Computed values

[r²SCAN] K3PrPm2O6 (C2/m): energy of formation = -2.84 eV/atom